Calculated properties

| Formula | Space group | Method | WF [eV] |
|---|---|---|---|
| (112) TiAl2Si surface | Pmma | r2SCAN meta-GGA | 4.20 |
| (07-72) Ti7WRu6 surface | R-3 | r2SCAN meta-GGA | 3.84 |